First-principles data

an intermediate of the gas-phase ligand exchange TaBr5 + TiCl4 → TaBr4Cl + TiBrCl3, singlet, with both the old and the new bonds
functional: ωB97X-D3(BJ)
r_Ti–Br (bond formed during the reaction): 2.68 Å
Ti–Br Mayer BO (bond made in the reaction): 0.51

intermediate (IM) formed from TiBr$_{4}$ and GeH$_{2}$ en route to the insertion product Ti(GeH$_{2}$Br)Br$_{3}$ in the gas phase, singlet, containing both reactant and product bonds, off the reaction pathway
functional: ωB97X-D3(BJ)
Ti–Br distance (bond broken in the reaction): 2.62 Å
Ti-Br Mayer bond order (bond broken by the reaction): 0.60
r_Ti–Ge (bond formed during the reaction): 2.73 Å
Ti–Ge Mayer BO (bond made in the reaction): 0.54
r_Ge–Br (bond formed during the reaction): 2.45 Å
Ge–Br Mayer BO (bond made in the reaction): 0.68